First-principles data

Formula & Space group & System & Theory & Remark & ¹⁴N Fermi contact hyperfine constant [MHz] & ¹⁴N dipolar HFCC A_dip (A∥ = A_iso + 2A_dip) [MHz] \\
\hline
β-Si3N4 & P63/m & C on N's site next to C on Si's site, charge 0, spin 1/2, on the N site with 3 Si at a mean 1.73 Å, about Cs symmetry, nucleus: N with 1 C at 1.53 Å and 2 Si at 1.77 Å, 2.51 Å from the atom with the most spin, mean of 2 alike & r2SCAN on HSE06 geometries & in a test radical the isotropic part was over 25% off the all-electron value & 10.9 & 1.74 \\